DFT results

Ga-Zn-O in the amorphous phase (Ga:Zn at. ratio 2:1), O atom (bonded to 3 Ga at 1.84 to 1.94 Å), pristine, quenched model 8 by HSE06 on r2SCAN geometries (remark: such values missed their lab check; a learned potential made the glass) → ¹⁷O QCC (C_Q) 5.43 MHz
In-Ga-O in the amorphous phase (In:Ga at. ratio 1:1), O atom (bonded to 2 In and 1 Ga; 3.48 Å from the defect) at an O vacancy (charge +2; the missing O was bonded to 3 Ga; nearest metals Ga at 2.2 Å, Ga at 2.2 Å, Ga at 2.8 Å, Ga at 2.9 Å and Ga at 3.5 Å) by HSE06 on r2SCAN geometries (remark: such values missed their lab check; a learned potential made the glass) → ¹⁷O QCC (C_Q) 5.40 MHz
In-Zn-O in the amorphous phase (In:Zn at. ratio 1:5), O atom (bonded to 2 In and 2 Zn; 3.88 Å from the defect) at an O vacancy with one H 4.0 Å away (charge -1; as H on metal; the missing O was bonded to 4 Zn; the metals nearest to the vacant site are In at 1.9 Å, Zn at 2.0 Å, Zn at 2.0 Å, Zn at 2.0 Å and In at 3.2 Å) by HSE06 on r2SCAN geometries (remark: such values missed their lab check; a learned potential made the glass; it may ionize in a larger cell; metals trap two of the electrons, and in HSE06 such forms are almost never as stable as charge +1) → ¹⁷O QCC (C_Q) -2.02 MHz
In-Zn-O in the amorphous phase (In:Zn at. ratio 5:1), O atom (bonded to 3 In and 1 Zn; 3.72 Å from the defect) at an O vacancy (charge +2; the missing O was bonded to 3 In; nearest metals In at 1.9 Å, In at 2.0 Å, In at 2.2 Å, In at 3.7 Å and In at 3.9 Å) by HSE06 on r2SCAN geometries (remark: such values missed their lab check; a learned potential made the glass) → ¹⁷O QCC (C_Q) 2.80 MHz
amorphous oxide with a metal composition of In:Ga:Zn = 4:1:1, O atom (bonded to 3 In; 3.15 Å from the defect) at an O vacancy (charge +2; the missing O was bonded to 4 In; nearest metals In at 2.0 Å, In at 2.6 Å, In at 2.6 Å, In at 2.7 Å and In at 3.6 Å) by HSE06 on r2SCAN geometries (remark: such values missed their lab check; a learned potential made the glass; includes a lasting rearrangement of the glass) → ¹⁷O QCC (C_Q) 5.48 MHz
amorphous Ga-Zn oxide (Ga:Zn = 1:5), O atom (neighbours Zn at 1.94 Å (which has 4 O), Zn at 2.02 Å (4 O), Zn at 2.07 Å (4 O), Zn at 2.10 Å (4 O), Zn at 2.28 Å (5 O); 2.67 Å from the defect) at interstitial H (charge -1; as H on metal; nearest metals Zn at 1.7 Å, Zn at 1.8 Å, Zn at 2.8 Å, Zn at 3.3 Å and Zn at 3.4 Å) by LAK on r2SCAN geometries (remark: such values missed their lab check; a learned potential made the glass; usually not the lowest form at this charge) → ¹⁷O QCC (C_Q) 1.42 MHz, quadrupolar asymmetry parameter η$_{Q}$ 0.56
amorphous oxide with a metal composition of In:Ga:Zn = 10:1:1, O atom (bonded to 4 In; 3.52 Å from the defect) at interstitial H (charge -1; as H on metal; nearest metals Zn at 1.8 Å, In at 1.9 Å, In at 2.9 Å, In at 3.3 Å and In at 3.4 Å) by r²SCAN (remark: such values missed their lab check; a learned potential made the glass; the structure isn't a minimum in HSE06; usually not the lowest form at this charge) → ¹⁷O QCC (C_Q) -2.71 MHz, quadrupolar asymmetry parameter η$_{Q}$ 0.45
In-Ga-O in the amorphous phase (In:Ga at. ratio 2:1), O atom (bonded to 4 In; 3.54 Å from the defect) at interstitial H (charge -1; as H on metal; nearest metals In at 1.8 Å, In at 2.0 Å, In at 2.1 Å, Ga at 3.2 Å and In at 3.5 Å) by r²SCAN (remark: such values missed their lab check; a learned potential made the glass; usually not the lowest form at this charge) → ¹⁷O QCC (C_Q) 1.79 MHz, quadrupolar asymmetry parameter η$_{Q}$ 0.53
In-Ga-O in the amorphous phase (In:Ga at. ratio 1:2), O atom (bonded to 2 In and 1 Ga; 2.89 Å from the defect) at an O vacancy holding one H (charge +1; as H on metal; the missing O was bonded to 1 In and 2 Ga; nearest metals Ga at 1.9 Å, In at 2.2 Å, Ga at 2.3 Å, Ga at 3.1 Å and Ga at 3.7 Å) by HSE06 on r2SCAN geometries (remark: such values missed their lab check; a learned potential made the glass) → ¹⁷O QCC (C_Q) 6.58 MHz
amorphous In-Zn oxide (In:Zn = 1:2), O atom (bonded to 3 In and 1 Zn; 3.21 Å from the defect) at an O vacancy holding one H (charge +1; as H on metal; the missing O was bonded to 2 In and 2 Zn; nearest metals Zn at 1.9 Å, In at 2.3 Å, Zn at 2.6 Å, In at 2.7 Å and Zn at 3.1 Å) by r²SCAN (remark: such values missed their lab check; a learned potential made the glass; the sign means little, as η is near 1) → ¹⁷O QCC (C_Q) -2.00 MHz, quadrupolar asymmetry parameter η$_{Q}$ 0.94
amorphous oxide with a metal composition of In:Ga:Zn = 1:3:6, O atom (bonded to 1 Ga and 3 Zn; 2.59 Å from the defect) at interstitial H (charge -1; as H on metal; nearest metals In at 1.8 Å, Zn at 1.9 Å, Zn at 2.5 Å, Zn at 3.0 Å and Zn at 3.0 Å) by HSE06 on r2SCAN geometries (remark: such values missed their lab check; a learned potential made the glass; usually not the lowest form at this charge) → ¹⁷O QCC (C_Q) 2.54 MHz
amorphous oxide with a metal composition of In:Ga:Zn = 2:1:3, O atom (bonded to 1 Ga and 3 Zn; 3.91 Å from the defect) at two interstitial H from a split H2 (charge 0; as one H on metal and a hydroxyl; the metals nearest to either H are Zn at 1.7 Å, Zn at 1.8 Å, Zn at 2.2 Å, In at 2.6 Å and In at 2.8 Å) by LAK on r2SCAN geometries (remark: such values missed their lab check; a learned potential made the glass) → ¹⁷O QCC (C_Q) -1.39 MHz
amorphous oxide with a metal composition of In:Ga:Zn = 2:3:1, O atom (bonded to 1 In, 1 Ga and 1 Zn; 2.58 Å from the defect) at an O vacancy holding one H (charge -1; as H on metal; the missing O was bonded to 1 In, 2 Ga and 1 Zn; nearest metals Zn at 1.6 Å, Ga at 2.0 Å, Ga at 2.1 Å, In at 2.5 Å and Ga at 2.9 Å) by LAK on r2SCAN geometries (remark: such values missed their lab check; a learned potential made the glass; it may ionize in a larger cell; metals trap two of the electrons, and in HSE06 such forms are almost never as stable as charge +1) → ¹⁷O QCC (C_Q) 5.35 MHz
amorphous oxide with a metal composition of In:Ga:Zn = 1:2:1, O atom (bonded to 2 Ga and 2 Zn; 3.65 Å from the defect) at an O vacancy with one H 3.9 Å away (charge -1; as H on metal; the missing O was bonded to 1 In, 2 Ga and 1 Zn; the metals nearest to the vacant site are Ga at 1.8 Å, In at 2.0 Å, In at 2.2 Å, Zn at 2.5 Å and In at 3.2 Å) by r²SCAN (remark: such values missed their lab check; a learned potential made the glass; the structure isn't a minimum in HSE06; metals trap two of the electrons, and in HSE06 such forms are almost never as stable as charge +1; the sign means little, as η is near 1) → ¹⁷O QCC (C_Q) 3.73 MHz, quadrupolar asymmetry parameter η$_{Q}$ 0.91
a-InGaZnO$_{4}$ (cooling rate 3 K/ps), O atom (bonded to 2 Ga and 1 Zn; 2.89 Å from the defect) at an O vacancy (charge +2; the missing O was bonded to 1 In and 1 Ga; nearest metals In at 2.3 Å, Zn at 2.9 Å, Ga at 3.1 Å, In at 3.2 Å and In at 3.3 Å) by HSE06 on r2SCAN geometries (remark: such values missed their lab check; a learned potential made the glass; includes a lasting rearrangement of the glass) → ¹⁷O QCC (C_Q) 5.37 MHz
amorphous oxide with a metal composition of In:Ga:Zn = 2:1:2, O atom (bonded to 3 In and 1 Ga; 3.87 Å from the defect) at interstitial H (charge -1; as H on metal; nearest metals In at 1.8 Å, In at 2.0 Å, Zn at 2.4 Å, Zn at 2.7 Å and In at 3.2 Å) by LAK on r2SCAN geometries (remark: such values missed their lab check; a learned potential made the glass; usually not the lowest form at this charge) → ¹⁷O QCC (C_Q) 2.39 MHz
amorphous form of Ga$_{2}$O$_{3}$, O atom (bonded to 3 Ga; 3.97 Å from the defect) at interstitial H (charge -1; as H on metal; nearest metals Ga at 1.6 Å, Ga at 2.0 Å, Ga at 2.7 Å, Ga at 2.9 Å and Ga at 2.9 Å) by LAK on r2SCAN geometries (remark: such values missed their lab check; a learned potential made the glass; usually not the lowest form at this charge) → ¹⁷O QCC (C_Q) 5.36 MHz
amorphous oxide with a metal composition of In:Ga:Zn = 5:1:6, O atom (bonded to 2 In and 2 Zn at 1.99 to 2.47 Å), pristine, quenched model 6 by HSE06 on r2SCAN geometries (remark: such values missed their lab check; a learned potential made the glass) → ¹⁷O QCC (C_Q) 3.38 MHz
amorphous Ga-Zn oxide (Ga:Zn = 5:1), O atom (bonded to 3 Ga at 1.86 to 1.97 Å), defect-free, quenched sample 4 by r²SCAN (remark: such values missed their lab check; a learned potential made the glass) → ¹⁷O QCC (C_Q) 5.15 MHz, quadrupolar asymmetry parameter η$_{Q}$ 0.42
amorphous oxide with a metal composition of In:Ga:Zn = 3:2:1, O atom (bonded to 3 In and 1 Ga; 3.40 Å from the defect) at interstitial H (charge -1; as a hydroxyl; nearest metals Ga at 2.5 Å, Ga at 2.6 Å, Ga at 2.6 Å, In at 2.8 Å and In at 2.8 Å) by LAK on r2SCAN geometries (remark: such values missed their lab check; a learned potential made the glass; it may ionize in a larger cell; metals trap two of the electrons, and in HSE06 such forms are almost never as stable as charge +1; includes a lasting rearrangement of the glass; the sign means little, as η is near 1) → ¹⁷O QCC (C_Q) -2.02 MHz
amorphous Ga-Zn oxide (Ga:Zn = 1:1), O atom (bonded to 2 Ga and 2 Zn; 3.35 Å from the defect) at an O vacancy holding one H (charge +1; as H on metal; the missing O was bonded to 2 Ga and 1 Zn; nearest metals Ga at 1.6 Å, Ga at 2.0 Å, Zn at 2.5 Å, Zn at 3.1 Å and Zn at 3.3 Å) by r²SCAN (remark: such values missed their lab check; a learned potential made the glass) → ¹⁷O QCC (C_Q) 3.87 MHz, quadrupolar asymmetry parameter η$_{Q}$ 0.51
amorphous oxide with a metal composition of In:Ga:Zn = 1:4:1, O atom (bonded to 1 In and 2 Ga; 3.75 Å from the defect) at interstitial H (charge -1; as a hydroxyl; nearest metals Ga at 2.3 Å, Ga at 2.5 Å, Ga at 2.5 Å, Ga at 2.9 Å and In at 3.3 Å) by HSE06 on r2SCAN geometries (remark: such values missed their lab check; a learned potential made the glass; metals trap two of the electrons, and in HSE06 such forms are almost never as stable as charge +1; includes a lasting rearrangement of the glass) → ¹⁷O QCC (C_Q) 5.67 MHz
amorphous form of In$_{2}$O$_{3}$, O atom (bonded to 4 In; 2.31 Å from the defect) at interstitial H (charge +1; as a hydroxyl; nearest metals In at 2.4 Å, In at 2.4 Å, In at 2.5 Å, In at 2.7 Å and In at 3.5 Å) by r²SCAN (remark: such values missed their lab check; a learned potential made the glass; the structure isn't a minimum in HSE06; the sign means little, as η is near 1) → ¹⁷O QCC (C_Q) -1.82 MHz, quadrupolar asymmetry parameter η$_{Q}$ 0.91
In-Zn-O in the amorphous phase (In:Zn at. ratio 2:1), O atom (bonded to 1 In and 2 Zn; 3.46 Å from the defect) at an O vacancy holding one H (charge +1; as H on metal; the missing O was bonded to 3 In and 1 Zn; nearest metals In at 2.0 Å, Zn at 2.2 Å, In at 2.2 Å, In at 2.7 Å and Zn at 3.3 Å) by HSE06 on r2SCAN geometries (remark: such values missed their lab check; a learned potential made the glass) → ¹⁷O QCC (C_Q) 2.49 MHz